Crystal, Space group, Method, Result
ZrRhIn5, P4/mmm, DFT (r2SCAN), average Bader charge of Zr 1.20 e; average Bader charge of Rh -0.96 e; average Bader charge of In -0.05 e
TlGeF3, P21/m, r2SCAN+rVV10, average Bader charge of Tl 0.88 e; average Bader charge of Ge 1.45 e; average Bader charge of F -0.78 e
Ta3VRu4, Pmmm, DFT (r2SCAN), average Bader charge of Ta 1.25 e; average Bader charge of V 1.00 e; average Bader charge of Ru -1.19 e
TaNb2In, Cmmm, DFT (r2SCAN), average Bader charge of Ta 0.03 e; average Bader charge of Nb 0.21 e; average Bader charge of In -0.44 e
In3CrF6, Fm-3m, r2SCAN+U, average Bader charge of In 0.95 e; average Bader charge of Cr 2.02 e; average Bader charge of F -0.81 e
LaSCl, P21/c, r2SCAN+rVV10, average Bader charge of La 2.00 e; average Bader charge of S -1.24 e; average Bader charge of Cl -0.76 e
Mg3RhIn, C2/m, DFT (r2SCAN), average Bader charge of Mg 1.45 e; average Bader charge of Rh -2.89 e; average Bader charge of In -1.46 e
Ni7Pt, Fm-3m, DFT (r2SCAN), average Bader charge of Ni 0.10 e; average Bader charge of Pt -0.71 e
Sm2Co3Ga9, Cmcm, DFT (r2SCAN), average Bader charge of Sm 1.40 e; average Bader charge of Co -0.53 e; average Bader charge of Ga -0.13 e
Tl3AsSe3, R3m, r2SCAN+rVV10, average Bader charge of Tl 0.51 e; average Bader charge of As 0.46 e; average Bader charge of Se -0.66 e
Ba4SrMn2O9, P321, r2SCAN+U, average Bader charge of Ba 1.56 e; average Bader charge of Sr 1.52 e; average Bader charge of Mn 1.92 e; average Bader charge of O -1.29 e
TlP2, P21/c, r2SCAN+rVV10, average Bader charge of Tl 0.36 e; average Bader charge of P -0.18 e
Ba2Mg4InGa3, P-4m2, DFT (r2SCAN), average Bader charge of Ba 1.17 e; average Bader charge of Mg 1.30 e; average Bader charge of In -1.38 e; average Bader charge of Ga -2.05 e
MgTiAg2, Fm-3m, DFT (r2SCAN), average Bader charge of Mg 1.57 e; average Bader charge of Ti 1.28 e; average Bader charge of Ag -1.42 e
Sc3TiAl4, P4/mmm, DFT (r2SCAN), average Bader charge of Sc 1.28 e; average Bader charge of Ti 0.74 e; average Bader charge of Al -1.15 e
YScPdZn, F-43m, DFT (r2SCAN), average Bader charge of Y 1.60 e; average Bader charge of Sc 1.51 e; average Bader charge of Pd -1.94 e; average Bader charge of Zn -1.17 e